orthorhombic Hf4CN(010) surface [Cmmm, #65], 11.3 Å film; PBE; density of states within about 0.2 eV of the Fermi level: 0.706 states/eV per atom
1T-TiSSe, 2D slab, 2 layers; rev-vdW-DF2; density of states within about 0.2 eV of the Fermi level: 0.231 states/eV per atom
orthorhombic W3Re(010) surface [Immm, #71], 6.6 Å film; LDA; density of states within about 0.2 eV of the Fermi level: 0.813 states/eV per atom
orthorhombic HfTiGe2Si2(110) surface [F222, #22], 8.7 Å film; r2SCAN; density of states within about 0.2 eV of the Fermi level: 0.482 states/eV per atom